First-principles data

a-InGaZnO4 cooled at a rate of 270 × 10¹² K/s, In atom (bonded to 5 O; to 6 O without the defect; 3.03 Å from the defect) at an O vacancy holding one H (charge +1; as H on metal; the missing O was bonded to 2 In and 2 Zn; nearest metals Zn at 1.7 Å, Zn at 2.0 Å, In at 2.1 Å, In at 3.0 Å and In at 3.5 Å)
functional: LAK on r²SCAN geometries
remark: such values missed their lab check, which had only other elements; a learned potential made the glass; the sign means little, as η is near 1
indium-115 quadrupolar coupling C_Q: 295 MHz

a-In2O3, In atom (bonded to 6 O; 3.16 Å from the defect) at interstitial H (charge -1; as a hydroxyl; nearest metals In at 2.6 Å, In at 2.7 Å, In at 2.7 Å, In at 3.2 Å and In at 3.2 Å)
functional: LAK on r²SCAN geometries
remark: such values missed their lab check, which had only other elements; a learned potential made the glass; it may ionize in a larger cell; metals trap two of the electrons, and in HSE06 such forms are almost never as stable as charge +1; includes a lasting rearrangement of the glass
indium-115 quadrupolar coupling C_Q: -129 MHz

In-Ga-Zn oxide (amorphous, 2:1:2 metal atomic ratio), In atom (with a share of the trapped electrons; neighbours O at 2.02, 2.08, 2.13 and 2.44 Å; nearest metal Zn at 2.72 Å; 2.02 Å from the defect) at an O vacancy (charge 0; the missing O was bonded to 1 In and 3 Zn; nearest metals Zn at 1.5 Å, Zn at 1.6 Å, In at 2.0 Å, Zn at 3.1 Å and Ga at 3.6 Å)
functional: LAK on r²SCAN geometries
remark: such values missed their lab check, which had only other elements; a learned potential made the glass; the sign means little, as η is near 1
indium-115 quadrupolar coupling C_Q: 187 MHz
asymmetry parameter η of the electric field gradient tensor: 0.96

In-Ga-Zn oxide (amorphous, 10:1:1 metal atomic ratio), In atom (bonded to 5 O; to 6 O without the defect; 2.54 Å from the defect) at an O vacancy (charge +2; the missing O was bonded to 3 In; nearest metals In at 2.1 Å, In at 2.3 Å, In at 2.5 Å, In at 2.9 Å and In at 3.4 Å)
functional: HSE06 on r²SCAN geometries
remark: such values missed their lab check, which had only other elements; a learned potential made the glass
indium-115 quadrupolar coupling C_Q: 294 MHz